Simulation summary

## one V atom on free-standing monolayer 1T-HfSe2 with one Se vacancy in the upper face, where it lands from below
r2SCAN+rVV10 results
remark: the spin state depends on the k-mesh
Hirshfeld magnetic moment of V: 1.11 μB
net spin magnetization: 1 μB